Calculated properties

At the r2SCAN level, Li2ThP2 in P-3m1 shows a one-dimensional rms displacement of Li atoms at 298 K of 0.122 Å, a one-dimensional rms displacement of Th atoms at 298 K of 0.074 Å and a one-dimensional rms displacement of P atoms at 298 K of 0.082 Å.
According to r2SCAN, Ta2Ir2InSb in I-42d has an rms thermal displacement of Ta atoms parallel to c at 298 K of 0.056 Å, an rms thermal displacement of Ta atoms normal to the c axis at 298 K of 0.056 Å, an rms thermal displacement of Ir atoms parallel to c at 298 K of 0.057 Å, an rms thermal displacement of Ir atoms normal to the c axis at 298 K of 0.057 Å, an rms thermal displacement of In atoms parallel to c at 298 K of 0.064 Å and an rms thermal displacement of In atoms normal to the c axis at 298 K of 0.065 Å.
At the r2SCAN + spin-orbit coupling level, AgRhGeS4 in Imma (remark: The undoped crystal's own electrons and holes change the coefficient by 10 μV/K or more up to 10¹⁹ per cm³ at 900 K, and the second set's often at heavier doping and lower temperature too. Those values hang on the gap, and on giving electrons and holes the same relaxation time. r2SCAN usually makes a gap too narrow. HSE06 gives these bands a gap of 1.52 eV) shows an intrinsic σ/τ along the a axis at 600 K of 0.00049 ×10¹⁸ per Ω m s, an intrinsic σ/τ along the a axis at 900 K of 0.028 ×10¹⁸ per Ω m s, a ratio of b-axis electrical conductivity to relaxation time at 600 K without doping of 0.00064 ×10¹⁸ per Ω m s, a ratio of b-axis electrical conductivity to relaxation time at 900 K without doping of 0.034 ×10¹⁸ per Ω m s, a σcc/τ at zero doping and T = 600 K of 0.00046 ×10¹⁸ per Ω m s and a σcc/τ at zero doping and T = 900 K of 0.027 ×10¹⁸ per Ω m s.
At the r2SCAN+rVV10 level, CsYZnSe3 in Cmcm shows a Cs a-axis RMS displacement at 298 K of 0.133 Å, a b-axis RMS displacement of Cs at 298 K of 0.128 Å, an rms thermal displacement of Cs atoms parallel to c at 298 K of 0.179 Å, an Y a-axis RMS displacement at 298 K of 0.088 Å, a b-axis RMS displacement of Y at 298 K of 0.120 Å and an rms thermal displacement of Y atoms parallel to c at 298 K of 0.091 Å.